Formula; Theory; Remark; Result
MgSiAs2(001) [I-42d] on top of InGaP2(001) [P-4m2] [zincblende (100)], lattice match 3; r2SCAN+rVV10; not checked against measurements; "VBM of MgSiAs2 relative to InGaP2 0.05 eV; CBM of MgSiAs2 relative to InGaP2 0.11 eV"
P-6m2 InSe(0001) on R-3 CrGeTe3(0001); r2SCAN+rVV10 with HSE06 band edges; this method missed its lab check; "VBM of InSe relative to CrGeTe3 -0.49 eV; CBM of InSe relative to CrGeTe3 0.07 eV"
MoSe2(0001) [P6_3/mmc] on top of InPO4(001) [Cmcm]; r2SCAN+rVV10 with HSE06 band edges; -; "VBM of MoSe2 relative to InPO4 2.05 eV; CBM of MoSe2 relative to InPO4 -1.09 eV"
CaTe(100) [Fm-3m] on top of PbSe(100) [Fm-3m]; r2SCAN+rVV10 with HSE06 band edges; this method missed its lab check; "VBM of CaTe relative to PbSe -0.21 eV; CBM of CaTe relative to PbSe 1.66 eV"
LaAlO3(01-12) [R-3c] on top of PbTe(100) [Fm-3m]; r2SCAN+rVV10 with HSE06 band edges; -; "VBM of LaAlO3 relative to PbTe -1.59 eV; CBM of LaAlO3 relative to PbTe 3.50 eV"
P-3m1 CaZn2As2(0001) on R-3m Ge4As2Te7(0001); r2SCAN+rVV10 with HSE06 band edges; -; "VBM of CaZn2As2 relative to Ge4As2Te7 0.30 eV; CBM of CaZn2As2 relative to Ge4As2Te7 1.39 eV"
I-42d CuPN2(101) on P-4m2 InGaSb2(001) [zincblende (100)]; r2SCAN+rVV10 with HSE06 band edges; this method missed its lab check; "VBM of CuPN2 relative to InGaSb2 -1.25 eV; CBM of CuPN2 relative to InGaSb2 1.95 eV"
P21/c SrNb2O6(010) on P4/nmm BiOF(001); r2SCAN+rVV10 with HSE06 band edges; this method missed its lab check; "VBM of SrNb2O6 relative to BiOF 0.08 eV; CBM of SrNb2O6 relative to BiOF 0.50 eV"
MgAl2Se4(0001) [R-3m] on top of Bi2Te2Se(0001) [R-3m]; r2SCAN+rVV10 with HSE06 band edges; this method missed its lab check; "VBM of MgAl2Se4 relative to Bi2Te2Se 0.07 eV; CBM of MgAl2Se4 relative to Bi2Te2Se 1.79 eV"
I-42d ZnGeP2(101) on I-42d CuAlSe2(101), fit 2; HSE; this method missed its lab check; "VBM of ZnGeP2 relative to CuAlSe2 0.20 eV; CBM of ZnGeP2 relative to CuAlSe2 -0.24 eV"
Sr3Sn2O7(100) [Cmcm] on top of PtAs2(110) [Pa-3]; r2SCAN+rVV10 with HSE06 band edges; -; "VBM of Sr3Sn2O7 relative to PtAs2 -2.59 eV; CBM of Sr3Sn2O7 relative to PtAs2 0.89 eV"
F-43m GaSb(100) on I-42d ZnSnSb2(100), fit 3; HSE; not checked against measurements; "VBM of GaSb relative to ZnSnSb2 -0.08 eV; CBM of GaSb relative to ZnSnSb2 0.21 eV"